formula & space group & method & result \\
\hline
RbPaNpO6 & Imma & r²SCAN shifted to the HSE06 gap & refractive index n$_a$ at 589 nm 1.98; b-axis refractive index at 589 nm 2.00; RI at 589 nm (along c) 1.99 \\
MnHfF$_6$ & C2/m & r²SCAN+U+rVV10 shifted to the HSE06 gap & b-axis refractive index at 589 nm 1.49; real part of the refractive index at 589 nm with the electric field 39° off the a axis 1.53; principal index of refraction at λ = 589 nm with vibration direction 51° from c 1.56 \\